Computed values

Within HSEsol+SOC, a (110)-oriented film of GaGe2Bi (about 8 Å thick, with Sn for the outermost Bi) is found to have a calculated band gap of 0.00 eV.
Within r2SCAN, the (100) surface of Ag7Cu2 [P-1] (4.8 Å film) (remark: doubtful: a label or description may not fit the structure that was computed) is found to have a surface energy of 1.18 J/m².
The (100) face of RbK2PtO4 [I-4m2] (6.3 Å film) was studied in WC, where its density of states within about 0.2 eV of the Fermi level equals 1.606 states/eV per atom.
Substitutional Ga on the Cd site in ordered Cd0.25Hg0.75Se [I-42m] (1 in 4) was studied in LDA (remark: doubtful: it includes the strain energy of another functional's geometry), where its substitution energy equals 0.16 eV.
Ru substituting for Gd (site 1 of 2) in Gd2O3 [Ia-3] (1 in 16) was studied in r2SCAN, where its net spin moment of the cell equals 106 μB and its largest spin moment on one atom equals 6.750 μB.
A two-dimensional crystal of ZrBrCl [R3m] (1 layer) was studied in rVV10 (remark: doubtful), where its ionization potential equals 4.25 eV.
Within PBEsol, the (11-20) face of ZrNb3Al2C2 [P3m1] (4.7 Å film) is found to have a work function of 3.68 eV.
A neutral Pt monovacancy in Hf2PtSi2 [P4/mbm] (40-atom cell, from the pure elements) was studied in r2SCAN, where its defect formation energy equals 3.52 eV.
The (110) surface of CoPtNi3 [I4mm] (5.5 Å film) was studied in r2SCAN, where its net moment equals 0.96 μB per atom.
In experiments on undoped ZnS (4H, P63mc), the band gap is 3.85 eV. Substitutional Rh on the Zn site (site 2 of 2) in 4H-zinc monosulfide [P63mc] (1 in 16) was studied in PBEsol (remark: doubtful: the moment doesn't fit the electron count, so bands are partly filled on this k-mesh), where its calculated widest gap near the Fermi level equals 0.584 eV and its calculated gap between filled and empty levels equals 0.000 eV.
Within r2SCAN+SOC, a neutral Ru monovacancy (14-fold site) in Ru3Ir2Cu2Al3 [P-1] (30-atom cell) is found to have a density of states within about 0.4 eV of the Fermi level of 0.805 states/eV per atom.
The (010) face of Fe5Ir [Cmmm] (13.0 Å film) was studied in r2SCAN, where its density of states within about 0.2 eV of the Fermi level equals 0.606 states/eV per atom, its spin polarisation near the Fermi level equals -55.31 % and its largest spin moment on one atom equals 3.310 μB.
Within PET-OMAD-S (machine-learned potential), HfNb5Pd4Al6 [Amm2] is found to have an energy of formation of -0.32 eV per atom.
Within r2SCAN, TlAt [Fm-3m] is found to have a lattice constant a of 7.162 Å.
The (010) face of AgGe2As3 [Cc] (18.3 Å film) was studied in HSE06, where its ionization potential equals 4.86 eV.
Within TPSS, a neutral P monovacancy (site 2 of 8) in ordered In0.375Ga0.5Al0.125P [Pm] (32-atom cell) (remark: doubtful: the moment doesn't fit the electron count, so bands are partly filled on this k-mesh) is found to have a calculated widest gap near the Fermi level of 0.362 eV and a calculated gap between filled and empty levels of 0.000 eV.
Within r2SCAN, the (11-20) face of Ca2MgO3 [P-3m1] (9.7 Å film) is found to have an ionization potential of 4.01 eV.
Within HISS, a neutral Sn-on-Ti antisite in a sheet of ZrTiSnS6 (36-atom cell) is found to have a calculated widest gap near the Fermi level of 1.905 eV and a calculated gap between filled and empty levels of 1.905 eV.
The (10-10) face of RbTlI2 [R-3m] (7.2 Å film) was studied in N12-SX, where its calculated smallest direct gap equals 3.134 eV.
chromium(III) oxide chloride (CrOCl) [Pmmn] was studied in rev-vdW-DF2, where its volume equals 15.8 Å³ per atom.
The (100) surface of HfCuSiAs [P4/nmm] (5.4 Å film) was studied in HSE06, where its calculated band gap equals 0.00 eV.
Within HSE12s, the (100) face of SrNi2Si [Pmmn] (6.0 Å film) is found to have a calculated band gap of 0.00 eV.
The (010) face of BaLaCuS3 [P21/m] (6.1 Å film) was studied in HSE12s, where its calculated smallest direct gap equals 1.951 eV.
ordered Si0.75Ge0.25S2 [I-42m] was studied in r2SCAN+D3(BJ), where its shear modulus (Hill average) equals 21.95 GPa, its Young's modulus (Hill average) equals 54.82 GPa and its energy of mixing from GeS2 and SiS2 in the P42/nmc structure equals -0.461 meV/atom.
Substitutional Cu on the Zn site in BeZnS2 [I-42d] (1 in 8) was studied in MS-B86bl (remark: doubtful: it includes the strain energy of another functional's geometry), where its substitution energy equals 1.87 eV.
Within PBEsol, substitutional Mg on the Zn site (site 1 of 2) in ordered Cd0.25Hg0.375Zn0.375S [P-4] (1 in 6) is found to have a calculated widest gap near the Fermi level of 0.726 eV and a calculated gap between filled and empty levels of 0.726 eV.
ordered Cs0.75Rb0.25Se3 [P1] was studied in PBEsol, where its energy of formation equals -0.52 eV per atom.
PbCd3Se2Te2 [Pmm2] was studied in PBEsol, where its calculated band gap equals 0.81 eV.
Substitutional C on the P site in NiAs-type aluminum monophosphide (1 in 18) was studied in r2SCAN, where its lattice constant a equals 3.562 Å, its lattice constant c equals 5.679 Å, its mean distance from the doped site to its 6 nearest neighbours equals 2.173 Å and its change in volume per atom equals -2.074 %.
Substitutional Ge on the In site (site 2 of 2) in In4GaAlN6 [R3] (1 in 8) was studied in PBEsol, where its substitution energy equals 0.56 eV.
V3Mo5N8 [P-6m2] was studied in PBEsol, where its bulk modulus equals 370 GPa.
Within r2SCAN, Nb4CoIr3 [Pm] is found to have a volume of 15.8 Å³ per atom.